Calculated properties

Crystal & Symmetry & Case & Functional & Remark & Result & expt. \\
\hline
MnCr2S4 (manganese thiochromite) & #141 & Mn-site Fe (FeMn), site fraction 1/4 & LDA & doubtful & a-axis lattice constant 6.831 Å; c 9.627 Å; average distance from the impurity site to the 4 nearest atoms 2.139 Å; atomic volume change ΔΩ/Ω_0 -1.188 % & - \\
Cl2ITl3 & #187 & - & LDA & - & hole effective mass (harmonic mean over directions) 0.397 mₑ & - \\
B2Ru2Th & #70 & neutral vacancy on the B sublattice (VB), calculated in a cell of 30 atoms & PBEsol & - & electronic density of states near the Fermi level (within about 0.4 eV) 0.421 states/eV per atom & - \\
CsKO(110) surface & #216 & thickness t = 4.7 Å & LDA & - & calculated E_gap 1.14 eV & - \\
NiSiV & #216 & - & PBEsol & - & ΔH_f -0.36 eV atom⁻¹ & - \\
HfNbTe4 & #187 & neutral Cu interstitial defect (Cu_{i}), calculated in a cell of 24 atoms & r2SCAN+rVV10 & - & electronic density of states near the Fermi level (within about 0.4 eV) 0.477 states/eV per atom & - \\
ordered W0.75Mo0.25S0.5Se1.5 & #156 & neutral S antisite on the Se site (SSe) (site 3 of 6), 36-atom supercell, referenced to the pure elements & PET-OMat-S (machine-learned potential) & doubtful: it includes the strain energy of another functional's geometry & defect formation energy -0.53 eV & - \\
hexagonal pentatitanium trisilicide & - & Si-site Ge (GeSi), site fraction 1/12 & PET-MAD-S 1.6 (machine-learned potential) & - & energy of substitution 0.14 eV & - \\
wolframite-type scandium tantalate & - & Sc-site Ca (CaSc), site fraction 1/4 & r2SCAN & - & a-axis lattice constant 4.880 Å; unit-cell parameter b 5.716 Å; c 5.176 Å; average distance from the impurity site to the 6 nearest atoms 2.292 Å; atomic volume change ΔΩ/Ω_0 3.248 % & - \\
GeNiPdSi(110) surface & #25 & thickness t = 9.3 Å & PBEsol & - & workfunction 4.78 eV & - \\
Al2NbNi(100) surface & #119 & thickness t = 9.4 Å & PBE & - & workfunction 4.15 eV & - \\
BiLa2O6Ti & #146 & neutral H interstitial defect (H_{i}), calculated in a cell of 30 atoms & LDA & - & calculated widest band gap in the vicinity of the Fermi level 1.267 eV; calculated energy separation between the highest filled and lowest empty states 0.776 eV & - \\
TiNiSi2 & P4/mmm & - & LDA & - & a-axis lattice constant 3.749 Å; c 3.466 Å & - \\
SSeTa & #11 & sheet, 5L & r2SCAN+D3(BJ) & - & calculated E_gap 0.00 eV & bulk SSeTa (phase not stated): band gap = 0 eV (a metal, no gap) \\
CGe3Si4 & #215 & - & SCAN & - & electronic density of states near the Fermi level (within about 0.4 eV) 0.060 states/eV per atom & - \\
Cs3FTe & #221 & - & PBE0@PBE & - & calculated E_gap 3.55 eV & - \\
ordered PdSi0.5Ge0.5 & #26 & Ge-site Bi (BiGe), 12.5% Bi-doped & PBEsol & - & electronic density of states near the Fermi level (within about 0.4 eV) 0.297 states/eV per atom & - \\
CaPtSi3 & I4mm & Ba substituting for Ca, 1 in 5 & LDA & - & electronic density of states near the Fermi level (within about 0.4 eV) 0.298 states/eV per atom & - \\
SiGeC2 & - & sheet & PBEsol & doubtful: it includes the strain energy of another functional's geometry & mixing enthalpy ΔH_mix with respect to SiC and GeC in the same 2D structure 4.923 meV/atom & - \\
ordered Hf0.5Ti0.5O2(110) surface & #26 & thickness t = 10.7 Å & HSE03 & - & E_vac − E_VBM 8.30 eV & - \\
As2GaIn2Sb & #156 & - & PBEsol & - & electronic density of states near the Fermi level (within about 0.4 eV) 0.097 states/eV per atom & - \\
rocksalt strontium selenide & - & neutral vacancy on the Se sublattice (VSe), selenium-rich, 32 atoms/cell & PBE & - & defect formation energy 4.58 eV & - \\
ordered AlSb0.8As0.2 & #82 & - & MACE-MPA-0 (machine-learned potential) & - & shear modulus (VRH average) 26.24 GPa; modulus of elasticity (Hill average) 67.95 GPa; stiffness matrix element C11 84.92 GPa; stiffness matrix element C12 37.54 GPa; stiffness matrix element C13 43.17 GPa; stiffness matrix element C33 78.75 GPa & - \\
MoSi2-type CuHf2(110) surface & #139 & thickness t = 6.6 Å & SevenNet-l3i5 (machine-learned potential) & - & E_surf 1.38 J/m2 & - \\